Ge-Ge bond of the germanium cluster model GeH2(GeH3)-GeH3 undergoing oxidation by peroxyacetic acid plus HF in aqueous solution, 3 additional explicit water molecules, 1 M preassociated etchant, single-step oxidation / r²SCAN-D4/SMD//B3LYP-D4 (remark: this method missed its lab check) / reactant-complex free energy at 25 °C, referenced to the free reactants 23.5 kJ mol⁻¹
the aqueous cleavage of the B-N bond of B(NH2)2-NHB(NH2)2 (a cluster model of boron nitride) by F⁻, 3 further explicit waters, etchant at 1 mol/L, associative path / ωB97M-V/SMD//B3LYP-D4 (remark: this method missed its lab check) / reactant-complex free energy at 25 °C, referenced to the free reactants 34.0 kJ mol⁻¹ / G_rel of the 1st TS (forming B–F bond, 25 °C, zero at separated reactants) 100.2 kJ mol⁻¹ / Gibbs free energy of the first intermediate (adduct) relative to the separated reactants at 25 °C 82.5 kJ mol⁻¹ / G(TS2) − G(separated reactants) for H transfer at 25 °C 104.1 kJ mol⁻¹ / relative Gibbs energy of the adduct INT2 (25 °C, separated reactants as zero) 101.6 kJ mol⁻¹ / relative Gibbs energy of TS3 (B-N scission, 25 °C, separated reactants = 0) 120.1 kJ mol⁻¹
the aqueous cleavage of the Ge-O bond of Ge(OH)3-OGe(OH)3 (a cluster model of GeO2) by water, 4 further explicit waters, in pure water, associative path / r²SCAN-D4/SMD//B3LYP-D4 (remark: this method missed its lab check) / reactant-complex free energy at 25 °C, referenced to the free reactants -1.3 kJ mol⁻¹ / Gibbs free energy of the first intermediate (adduct) relative to the separated reactants at 25 °C 14.9 kJ mol⁻¹ / relative Gibbs energy of the adduct INT2 (25 °C, separated reactants as zero) 32.0 kJ mol⁻¹ / Gibbs free energy change for forming the third intermediate (adduct) from the isolated reactants at 25 °C 21.3 kJ mol⁻¹ / Gibbs free energy of the product complex relative to the separated reactants at 25 °C -1.7 kJ mol⁻¹
the aqueous cleavage of the Ge-O bond of Ge(OH)3-OH by OH⁻, 3 further explicit waters, etchant at 1 mol/L, associative path / ωB97M-V/SMD//B3LYP-D4 (remark: this method missed its lab check) / reactant-complex free energy at 25 °C, referenced to the free reactants -5.3 kJ mol⁻¹ / Gibbs free energy of the first transition state (Ge-O bond formation and H transfer) relative to the separated reactants at 25 °C 25.4 kJ mol⁻¹ / ΔG(INT) vs. separated reactants (adduct, 25 °C) -15.8 kJ mol⁻¹ / Gibbs free energy of TS2 (Ge–O bond cleavage with 2 H transfers) relative to the separated reactants at 25 °C 27.6 kJ mol⁻¹ / Gibbs free energy of the product complex relative to the separated reactants at 25 °C -4.6 kJ mol⁻¹
reaction SiH2(SiH3)-SiH3 + H2O (Si-Si cleavage, aqueous, Si cluster model), neat H₂O, direct path not via an adduct, 2 added explicit H₂O / LC-ωPBE-D3(BJ)/SMD//B3LYP-D4 (remark: this method missed its lab check) / reactant-complex free energy at 25 °C, referenced to the free reactants 22.8 kJ mol⁻¹ / Gibbs free energy of the TS relative to separated reactants, Si-O formation with Si-Si cleavage and H transfer, at 25 °C 163.8 kJ mol⁻¹ / Gibbs free energy of the product complex relative to the separated reactants at 25 °C -33.0 kJ mol⁻¹
rupture of the Si–F bond on acid (H3O⁺) hydrolysis of Si(OH)3-F in water, with 2 extra explicit water molecules and 1 M etchant, via an associative route / PBE0-D3(BJ)/SMD//B3LYP-D4 (remark: this method missed its lab check; probably too high, as the hydronium must stay beside the bond) / reactant-complex free energy at 25 °C, referenced to the free reactants 17.1 kJ mol⁻¹ / G_rel of the 1st TS (forming Si–O bond, 25 °C, zero at separated reactants) 57.2 kJ mol⁻¹ / ΔG(INT) vs. separated reactants (adduct, 25 °C) 56.1 kJ mol⁻¹ / Gibbs free energy of TS2 (Si–F bond cleavage with 2 H transfers) relative to the separated reactants at 25 °C 88.6 kJ mol⁻¹ / Gibbs free energy of the product complex relative to the separated reactants at 25 °C 54.5 kJ mol⁻¹
Ge–Si bond cleavage in GeH3-SiH3 (a cluster model of SiGe) by HF together with H3O⁺ in aqueous solution, direct reaction with 1 M pre-associated etchant without forming an adduct, 3 extra explicit solvent waters / LC-ωPBE-D3(BJ)/SMD//B3LYP-D4 (remark: this method missed its lab check) / reactant-complex free energy at 25 °C, referenced to the free reactants 29.6 kJ mol⁻¹ / ΔG(TS) vs. isolated reactants at 25 °C (Ge–F formation, Ge–Si scission, 3 H transfers) 199.2 kJ mol⁻¹ / Gibbs free energy of the product complex relative to the separated reactants at 25 °C 12.7 kJ mol⁻¹
the aqueous cleavage of the Al-P bond of AlCl2(H2O)-PH2 (a cluster model of AlP) by acid hydrolysis with H3O⁺, 3 further explicit waters, etchant at 1 mol/L, hydrolysis / ωB97M-V/C-PCM//B3LYP-D4 (remark: this method missed its lab check; includes the metal's uptake of water; the metal may hold too few waters) / reactant-complex free energy at 25 °C, referenced to the free reactants 25.7 kJ mol⁻¹ / ΔG‡ of the first step (H transfer) measured from the separated reactants at 25 °C 40.2 kJ mol⁻¹ / free-energy change at 25 °C from the separated reactants to the intermediate with the bond unbroken and no new group besides water on the metal -87.1 kJ mol⁻¹ / Gibbs free energy of the product complex relative to the separated reactants at 25 °C -113.9 kJ mol⁻¹
the aqueous cleavage of the Ge-O bond of Ge(GeH3)3-OGeH3 (a cluster model of germanium's native oxide) by H2O2 (keeping its O-O bond), 3 further explicit waters, etchant at 1 mol/L, direct path with no adduct / r²SCAN-D4/SMD//B3LYP-D4 (remark: this method missed its lab check) / reactant-complex free energy at 25 °C, referenced to the free reactants 12.7 kJ mol⁻¹ / Gibbs free energy of the product complex relative to the separated reactants at 25 °C 16.6 kJ mol⁻¹
aqueous Ti(OH)2F-OTi(OH)3 + HCl reaction (Ti–O cleavage, TiO2 cluster model), 3 extra explicit H2O, [preassociated etchant] = 1 M, via initial coordination of the entering group to the metal / ωB97M-V/SMD//B3LYP-D4 (remark: this method missed its lab check; includes the metal's uptake of water; the metal may hold too few waters; forms with a further bridge, which can be much lower, were left out) / reactant-complex free energy at 25 °C, referenced to the free reactants -43.6 kJ mol⁻¹ / G_rel of the 1st TS (forming Ti–Cl bond, 25 °C, zero at separated reactants) -1.7 kJ mol⁻¹ / free energy at 25 °C of the intermediate with the bond unbroken and a new non-aqua ligand on the metal centre, relative to the isolated reactants -35.8 kJ mol⁻¹ / ΔG_TS2 relative to the free reactants (Ti-O breaking, T = 25 °C) -3.7 kJ mol⁻¹ / Gibbs free energy of the product complex relative to the separated reactants at 25 °C -19.3 kJ mol⁻¹
Zr–O bond-breaking reaction between OH⁻ and ZrF3-OSi(OH)3 (zirconium silicate in the cluster approximation) under aqueous conditions, with 3 extra water molecules treated explicitly, 1 mol L⁻¹ etchant, via hydrolysis / PBE0-D3(BJ)/SMD//B3LYP-D4 (remark: this method missed its lab check; includes the metal's uptake of water; the metal may hold too few waters; forms with a further bridge, which can be much lower, were left out) / reactant-complex free energy at 25 °C, referenced to the free reactants -113.0 kJ mol⁻¹ / ΔG‡ (Zr–O cleavage, 25 °C, vs. separated reactants) -73.0 kJ mol⁻¹ / Gibbs free energy of the product complex relative to the separated reactants at 25 °C -91.8 kJ mol⁻¹
aqueous In(OH)2(H2O)-NHIn(OH)2(H2O) + HCl reaction (In–N cleavage, InN cluster model), 3 extra explicit H2O, [preassociated etchant] = 1 M, via initial coordination of the entering group to the metal / PBE0-D3(BJ)/SMD//B3LYP-D4 (remark: this method missed its lab check; includes the metal's uptake of water; the metal may hold too few waters; forms with a further bridge, which can be much lower, were left out) / reactant-complex free energy at 25 °C, referenced to the free reactants -77.8 kJ mol⁻¹ / G_rel of the 1st TS (forming In–Cl bond, 25 °C, zero at separated reactants) -61.5 kJ mol⁻¹ / free energy at 25 °C of the intermediate with the bond unbroken and a new non-aqua ligand on the metal centre, relative to the isolated reactants -95.3 kJ mol⁻¹ / ΔG(TS2, In–N cleavage + H transfer) vs. separated reactants at 25 °C -40.4 kJ mol⁻¹ / Gibbs free energy of the product complex relative to the separated reactants at 25 °C -107.5 kJ mol⁻¹
breaking of the Si-H bond of SiH3-H by HF2⁻ ions accompanied by NH4⁺ in aqueous solution, associative mechanism, 3 additional explicit waters, preformed etchant complex at 1 mol/L / LC-ωPBE-D3(BJ)/SMD//B3LYP-D4 (remark: this method missed its lab check) / reactant-complex free energy at 25 °C, referenced to the free reactants 23.8 kJ mol⁻¹ / free energy of activation from the separated reactants to the first transition state at 25 °C (Si–F bond formation with 2 hydrogen transfers) 70.0 kJ mol⁻¹ / ΔG(INT) vs. separated reactants (adduct, 25 °C) 65.1 kJ mol⁻¹ / ΔG_TS2 (Si-H breaking + H transfer, T = 25 °C, relative to the free reactants) 73.8 kJ mol⁻¹ / Gibbs free energy of the product complex relative to the separated reactants at 25 °C -52.4 kJ mol⁻¹
the aqueous cleavage of the Si-N bond of Si(NH2)2(OH)-NHSiH3 (a cluster model of silicon nitride) by OH⁻, 2 further explicit waters, etchant at 1 mol/L, associative path / r²SCAN-D4/SMD//B3LYP-D4 (remark: this method missed its lab check) / reactant-complex free energy at 25 °C, referenced to the free reactants -9.9 kJ mol⁻¹ / Gibbs free energy of the first transition state (Si-O bond formation and H transfer) relative to the separated reactants at 25 °C 51.4 kJ mol⁻¹ / ΔG(INT) vs. separated reactants (adduct, 25 °C) 15.1 kJ mol⁻¹ / Gibbs free energy of TS2 (Si–N bond cleavage with 2 H transfers) relative to the separated reactants at 25 °C 40.2 kJ mol⁻¹ / Gibbs free energy of the product complex relative to the separated reactants at 25 °C -36.5 kJ mol⁻¹
aqueous oxidation of the Si-P bond of Si(OH)3-PH2 (a cluster model of phosphorus-doped silicon) by peracetic acid, 3 additional explicit water molecules, 1 M etchant, stepwise oxidation / LC-ωPBE-D3(BJ)/SMD//B3LYP-D4 (remark: this method missed its lab check) / reactant-complex free energy at 25 °C, referenced to the free reactants 21.4 kJ mol⁻¹ / Gibbs energy of the first transition state relative to the separated reactants (P-O forms, O-O breaks and H transfer, 25 °C) 105.9 kJ/mol / Gibbs energy of the first intermediate relative to the separated reactants (with the bond whole after the oxidant has split, 25 °C) -322.7 kJ/mol / Gibbs energy at 25 °C of the second transition state, where the silicon–oxygen bond forms, referenced to infinitely separated reactants -294.1 kJ mol⁻¹ / Gibbs energy of the second intermediate relative to the separated reactants (adduct after the oxidant has split, 25 °C) -311.7 kJ/mol / Gibbs free energy of the product complex relative to the separated reactants at 25 °C -416.9 kJ mol⁻¹
breaking of the Hf–O bond of cluster Hf(OH)3–OZr(OH)3 (model of doped or mixed HfO2) by H2O2 in water without cleaving the O–O bond of H2O2, 1 M etchant, 3 more waters treated explicitly, bond from the metal to the incoming group forms first / PBE0-D3(BJ)/SMD//B3LYP-D4 (remark: this method missed its lab check; includes the metal's uptake of water; the metal may hold too few waters; forms with a further bridge, which can be much lower, were left out) / reactant-complex free energy at 25 °C, referenced to the free reactants -55.9 kJ mol⁻¹ / G_rel of the 1st TS (forming Hf–O bond, 25 °C, zero at separated reactants) -35.9 kJ mol⁻¹ / Gibbs energy change at 25 °C from the separated reactants to the first intermediate (bond uncleaved, metal bearing a new group other than water) -62.9 kJ mol⁻¹ / ΔG of the second intermediate vs. separated reactants (bond intact, new ligand other than H2O on the metal, 25 °C) -81.4 kJ mol⁻¹ / ΔG(separated reactants → Int3, 25 °C) with the bond unbroken and a new metal-bound group other than H₂O -80.4 kJ mol⁻¹
the aqueous cleavage of the Si-H bond of Si(SiH3)2(OH)-H (a cluster model of silicon) by OH⁻ with N(CH3)4⁺, 3 further explicit waters, etchant at 1 mol/L, its parts already together, associative path / ωB97M-V/SMD//B3LYP-D4 (remark: this method missed its lab check) / reactant-complex free energy at 25 °C, referenced to the free reactants -21.2 kJ mol⁻¹ / Gibbs free energy of the first transition state (Si-O bond formation and H transfer) relative to the separated reactants at 25 °C 27.1 kJ mol⁻¹ / Gibbs free energy of the first intermediate (adduct) relative to the separated reactants at 25 °C 2.1 kJ mol⁻¹ / ΔG of the second intermediate vs. separated reactants (bond broken, new group bound to the center, 25 °C) 16.3 kJ mol⁻¹ / Gibbs free energy of the product complex relative to the separated reactants at 25 °C -96.9 kJ mol⁻¹
oxidation by aqueous H2O2 plus HCl of the Si-Si back bond of Si(OH)2-Si on an edge of an H-capped Si10 cluster ((100) model), multi-step oxidation pathway, 3 extra explicit waters, 1 mol L⁻¹ pre-associated etchant / ωB97M-V/SMD//B3LYP-D4 (remark: this method missed its lab check) / reactant-complex free energy at 25 °C, referenced to the free reactants 10.2 kJ mol⁻¹ / Gibbs free energy of the first transition state (Si-O bond formation and H transfer) relative to the separated reactants at 25 °C 57.1 kJ mol⁻¹ / Gibbs free energy of the first intermediate (adduct) relative to the separated reactants at 25 °C 45.4 kJ mol⁻¹ / relative Gibbs energy of the adduct INT2 (25 °C, separated reactants as zero) 56.7 kJ mol⁻¹ / G_rel(TS3) referenced to separated reactants, Si-O bond making, Si-Si and O-O bond breaking plus H transfer, 25 °C 98.9 kJ mol⁻¹ / Gibbs free energy of the product complex relative to the separated reactants at 25 °C -511.3 kJ mol⁻¹
aqueous cleavage of the Ge-O bond of Ge(GeH3)3-OGeH3 (a cluster model of germanium's native oxide) by HF with H3O⁺, associative mechanism, 3 additional explicit waters, preformed etchant complex at 1 mol/L / ωB97M-V/SMD//B3LYP-D4 (remark: this method missed its lab check; a structure keeps a stray imaginary mode) / reactant-complex free energy at 25 °C, referenced to the free reactants 2.1 kJ mol⁻¹
the aqueous cleavage of the Si-H bond of Si(SiH3)3-H (a cluster model of silicon) by HF, 4 further explicit waters, etchant at 1 mol/L, associative path / ωB97M-V/SMD//B3LYP-D4 (remark: this method missed its lab check) / reactant-complex free energy at 25 °C, referenced to the free reactants 29.5 kJ mol⁻¹ / ΔG(INT) vs. separated reactants (adduct, 25 °C) 81.4 kJ mol⁻¹ / ΔG_TS2 (Si-H breaking + H transfer, T = 25 °C, relative to the free reactants) 92.5 kJ mol⁻¹ / Gibbs free energy of the product complex relative to the separated reactants at 25 °C -22.0 kJ mol⁻¹
HF-assisted hydrolysis of the Si–Si bond in the silicon cluster model Si(SiH3)(OH)2-SiH3 in aqueous solution, reactants plus 3 explicit H2O, etchant conc. 1 M, direct non-adduct route / ωB97M-V/SMD//B3LYP-D4 (remark: this method missed its lab check) / reactant-complex free energy at 25 °C, referenced to the free reactants 19.6 kJ mol⁻¹
aqueous oxidation of the Si-Si bond of SiH(OH)-SiH2 in the ring SiH(OH)(SiH2)5 (a cluster model of amorphous silicon) by HO2⁻, 3 additional explicit water molecules, 1 M etchant, stepwise oxidation / r²SCAN-D4/SMD//B3LYP-D4 (remark: this method missed its lab check) / reactant-complex free energy at 25 °C, referenced to the free reactants -19.4 kJ mol⁻¹ / G_rel of the 1st TS (forming Si–O bond, 25 °C, zero at separated reactants) 18.8 kJ mol⁻¹ / ΔG(INT) vs. separated reactants (adduct, 25 °C) -5.5 kJ mol⁻¹ / Gibbs free energy of TS2 (Si–O formation, Si–Si and O–O cleavage, H transfer) relative to the separated reactants at 25 °C -19.2 kJ mol⁻¹ / Gibbs free energy of the product complex relative to the separated reactants at 25 °C -520.1 kJ mol⁻¹
Si–O bond cleavage in SiF3-OAl(OH)2(H2O) (aluminum silicate cluster model) by HF2⁻ in aqueous solution, with 3 extra explicit water molecules and 1 M etchant, via an associative route / LC-ωPBE-D3(BJ)/SMD//B3LYP-D4 (remark: this method missed its lab check; includes the metal's uptake of water; the metal may hold too few waters; forms with a further bridge, which can be much lower, were left out) / reactant-complex free energy at 25 °C, referenced to the free reactants -12.3 kJ mol⁻¹ / G_rel of the 1st TS (forming Si–F bond, 25 °C, zero at separated reactants) 2.2 kJ mol⁻¹ / Gibbs free energy of the first intermediate (adduct) relative to the separated reactants at 25 °C -27.1 kJ mol⁻¹ / relative Gibbs energy of the adduct INT2 (25 °C, separated reactants as zero) -20.9 kJ mol⁻¹ / free-energy change from the separated reactants to the third transition state at 25 °C (formation of the Si-F bond and transfer of 2 H) 3.9 kJ mol⁻¹ / Gibbs free energy change for forming the third intermediate (adduct) from the isolated reactants at 25 °C -49.0 kJ mol⁻¹
solution-phase (water) hydrolytic cleavage of Ge-H in cluster GeH(SiH3)2-H representing SiGe, under acid with H3O⁺, reactants plus 3 explicit H2O, etchant conc. 1 M, direct non-adduct route / ωB97M-V/C-PCM//B3LYP-D4 (remark: this method missed its lab check) / reactant-complex free energy at 25 °C, referenced to the free reactants 44.8 kJ mol⁻¹ / relative Gibbs free energy of the TS for Ge–O formation, Ge–H cleavage and 2 H transfers at 25 °C (separated reactants = 0) 148.9 kJ mol⁻¹ / Gibbs free energy of the product complex relative to the separated reactants at 25 °C 35.9 kJ mol⁻¹
aqueous cleavage of the Si-H bond of SiH2(NH2)-H (a cluster model of hydrogen-rich nitride or polysilazane) by HF, with 3 extra explicit water molecules and 1 M etchant, via an associative route / DLPNO-CCSD(T)/CBS//B3LYP-D4 plus ωB97M-V/SMD solvation (remark: this method missed its lab check) / reactant-complex free energy at 25 °C, referenced to the free reactants 12.5 kJ mol⁻¹ / G_rel of the 1st TS (forming Si–F bond, 25 °C, zero at separated reactants) 27.4 kJ mol⁻¹ / Gibbs free energy of the first intermediate (adduct) relative to the separated reactants at 25 °C -46.8 kJ mol⁻¹ / Gibbs energy at 25 °C of the second transition state, where the silicon–oxygen bond forms, referenced to infinitely separated reactants 2.7 kJ mol⁻¹ / relative Gibbs energy of the adduct INT2 (25 °C, separated reactants as zero) 1.1 kJ mol⁻¹ / Gibbs energy of the third transition state relative to the separated reactants (Si-H breaks and 3 H transfers, 25 °C) 66.7 kJ/mol
aqueous cleavage of the Si-C bond of Si(OH)F2-CH2SiH3 (a cluster model of SiC or SiCO) by HF with H3O⁺, associative mechanism, 3 additional explicit waters, preformed etchant complex at 1 mol/L / ωB97M-V/C-PCM//B3LYP-D4 (remark: this method missed its lab check) / reactant-complex free energy at 25 °C, referenced to the free reactants 28.2 kJ mol⁻¹ / Gibbs free energy of the first transition state (Si-F bond formation and H transfer) relative to the separated reactants at 25 °C 59.5 kJ mol⁻¹ / ΔG(INT) vs. separated reactants (adduct, 25 °C) 48.1 kJ mol⁻¹ / ΔG(TS2) relative to separated reactants at 25 °C, Si–O forms, Si–C breaks and H transfers 147.9 kJ mol⁻¹ / Gibbs free energy of the product complex relative to the separated reactants at 25 °C -52.5 kJ mol⁻¹
H3PO4 etching of the Si–O bond of Si(CH3)2–O in the cyclic cluster Si(CH3)2O(SiH2O) modelling a low-k organosilicate, in aqueous solution, with 3 extra explicit water molecules and 1 M etchant, via an associative route / PBE0-D3(BJ)/SMD//B3LYP-D4 (remark: this method missed its lab check) / reactant-complex free energy at 25 °C, referenced to the free reactants 21.0 kJ mol⁻¹ / G_rel of the 1st TS (forming Si–O bond, 25 °C, zero at separated reactants) 31.5 kJ mol⁻¹ / Gibbs free energy of the first intermediate (adduct) relative to the separated reactants at 25 °C 26.9 kJ mol⁻¹ / relative Gibbs energy of the adduct INT2 (25 °C, separated reactants as zero) 46.7 kJ mol⁻¹ / relative Gibbs energy of TS3 (Si-O scission, 25 °C, separated reactants = 0) 51.5 kJ mol⁻¹ / Gibbs free energy of the product complex relative to the separated reactants at 25 °C -89.3 kJ mol⁻¹
the aqueous cleavage of the Zn-O bond of Zn(OH)(H2O)2-OZn(OH)(H2O)2 (a cluster model of an oxide of In, Ga, Zn or Sn, such as IGZO or ITO) by acetic acid, 3 further explicit waters, etchant at 1 mol/L, a path on which the metal first binds the new group / ωB97M-V/C-PCM//B3LYP-D4 (remark: this method missed its lab check; includes the metal's uptake of water; the metal may hold too few waters; forms with a further bridge, which can be much lower, were left out) / reactant-complex free energy at 25 °C, referenced to the free reactants -40.2 kJ mol⁻¹
Si-H scission in SiH2(CH3)-H, a cluster model of hydrogen-rich SiC or SiCO, by OH⁻ in water, with 3 extra explicit water molecules and 1 M etchant, via an associative route / r²SCAN-D4/SMD//B3LYP-D4 (remark: this method missed its lab check) / reactant-complex free energy at 25 °C, referenced to the free reactants 26.1 kJ mol⁻¹ / G_rel of the 1st TS (forming Si–O bond, 25 °C, zero at separated reactants) 54.1 kJ mol⁻¹ / Gibbs free energy of the first intermediate (adduct) relative to the separated reactants at 25 °C 49.3 kJ mol⁻¹ / ΔG_TS2 relative to the free reactants (Si-H breaking, T = 25 °C) 61.6 kJ mol⁻¹ / ΔG of the second intermediate vs. separated reactants (bond broken, new group bound to the center, 25 °C) 31.8 kJ mol⁻¹ / free energy of the H-transfer transition state TS3 relative to the isolated reactants at 25 °C 26.5 kJ mol⁻¹
aqueous cleavage of the Si-O bond of Si(OH)3-OGe(OH)3 (a cluster model of SiGe's oxide) by OH⁻ with N(CH3)4⁺, associative mechanism, 3 additional explicit waters, preformed etchant complex at 1 mol/L / ωB97M-V/SMD//B3LYP-D4 (remark: this method missed its lab check) / reactant-complex free energy at 25 °C, referenced to the free reactants -27.8 kJ mol⁻¹ / Gibbs free energy of the first transition state (Si-O bond formation and H transfer) relative to the separated reactants at 25 °C 16.1 kJ mol⁻¹ / ΔG(INT) vs. separated reactants (adduct, 25 °C) -11.1 kJ mol⁻¹ / ΔG_TS2 relative to the free reactants (Si-O breaking, T = 25 °C) 7.7 kJ mol⁻¹ / Gibbs free energy of the product complex relative to the separated reactants at 25 °C -16.4 kJ mol⁻¹
the aqueous cleavage of the Sc-N bond of ScCl2(H2O)-NHSc(OH)2(H2O) (a cluster model of ScN) by OH⁻, 3 further explicit waters, etchant at 1 mol/L, hydrolysis / PBE0-D3(BJ)/SMD//B3LYP-D4 (remark: this method missed its lab check; includes the metal's uptake of water; the metal may hold too few waters; forms with a further bridge, which can be much lower, were left out) / reactant-complex free energy at 25 °C, referenced to the free reactants -105.5 kJ mol⁻¹ / relative free energy of the transition state with respect to the separated reactants, Sc-N scission and H transfer at 25 °C -49.7 kJ mol⁻¹ / Gibbs free energy of the product complex relative to the separated reactants at 25 °C -158.6 kJ mol⁻¹
reaction of the F⁻ anion with the silicon nitride model compound Si(NH2)2(OH)-NHSiH3 to break the Si–N bond under aqueous conditions, with 2 extra explicit water molecules and 1 M etchant, via an associative route / LC-ωPBE-D3(BJ)/SMD//B3LYP-D4 (remark: this method missed its lab check) / reactant-complex free energy at 25 °C, referenced to the free reactants 15.9 kJ mol⁻¹ / G_rel of the 1st TS (forming Si–F bond, 25 °C, zero at separated reactants) 56.6 kJ mol⁻¹ / Gibbs free energy of the first intermediate (adduct) relative to the separated reactants at 25 °C 29.8 kJ mol⁻¹ / G(TS2) − G(separated reactants) for H transfer at 25 °C 64.9 kJ mol⁻¹ / relative Gibbs energy of the adduct INT2 (25 °C, separated reactants as zero) 67.6 kJ mol⁻¹ / Gibbs free energy of the product complex relative to the separated reactants at 25 °C 11.2 kJ mol⁻¹